Formula & Method & Remark & Amorphous limit of thermal conductivity (Cahill–Pohl) at 300 K [W/m-K] & Cahill–Pohl κ_min(T → ∞) [W/m-K] & Longitudinal elastic wave speed [km/s] & Transverse sound velocity [km/s] \\
\hline
glassy Ge6Te44S50 & r²SCAN+rVV10 & a learned potential made the glass; its conductivities tend to be high & 0.26 & 0.27 & 2.27 & 1.21 \\
glassy (HfO2)0.75(TiO2)0.25 & r²SCAN+rVV10 & a learned potential made the glass & 0.96 & 1.1 & 4.96 & 2.59 \\
glassy Ga11Te89 & r²SCAN+rVV10 & a learned potential made the glass; its conductivities tend to be high & 0.23 & 0.23 & 2.18 & 1.17 \\
amorphous Ge28S56Se16 & r²SCAN+rVV10 & a learned potential made the glass; its conductivities tend to be high & 0.28 & 0.28 & 2.30 & 1.28 \\
glassy Ge38Sb29Se33 & r²SCAN+rVV10 & a learned potential made the glass; its conductivities tend to be high & 0.36 & 0.37 & 2.88 & 1.60 \\
amorphous As15Ge6S79 & r²SCAN+rVV10 & a learned potential made the glass; its conductivities tend to be high & 0.32 & 0.32 & 2.53 & 1.37 \\
amorphous C88H12 at 3.036 g/cm³ & r²SCAN+rVV10 & a learned potential made the glass; the glass is under strong stress & 1.9 & 6.2 & 15.9 & 10.1 \\
glassy (SnO2)0.61(ZnO)0.39 & r²SCAN+rVV10 & a learned potential made the glass & 0.97 & 1.1 & 5.29 & 2.65 \\
amorphous Si64C29O7 at 2.610 g/cm³ & r²SCAN+rVV10 & a learned potential made the glass & 1.4 & 1.8 & 8.81 & 5.38 \\
glassy (Al2O3)0.517(La2O3)0.207(CaO)0.276 & r²SCAN+rVV10 & a learned potential made the glass & 0.97 & 1.1 & 5.55 & 2.87 \\
glassy In18Ag14Te68 & r²SCAN+rVV10 & a learned potential made the glass; its conductivities tend to be high & 0.28 & 0.28 & 2.52 & 1.33 \\
an amorphous solid of 5.0% Ga, 10.0% Ge, 85.0% Se by atoms & r²SCAN+rVV10 & a learned potential made the glass; its conductivities tend to be high & 0.24 & 0.24 & 2.06 & 1.12 \\
glassy Ge25Sb25Te50 (at.%) & r²SCAN+rVV10 & a learned potential made the glass; its conductivities tend to be high & 0.28 & 0.28 & 2.44 & 1.35 \\
glassy Hf0.8Lu0.2O0.76N0.76 & r²SCAN+rVV10 & a learned potential made the glass & 0.85 & 0.94 & 4.68 & 2.37 \\
glassy (ZnO)0.743(In2O3)0.12(Ga2O3)0.078(SnO2)0.06 & r²SCAN+rVV10 & a learned potential made the glass & 0.94 & 1.1 & 5.08 & 2.55 \\
glassy B70N30 (at.%, density 3.190 g/cm³) & r²SCAN+rVV10 & a learned potential made the glass; the glass is under strong stress & 1.9 & 5.5 & 14.9 & 9.06 \\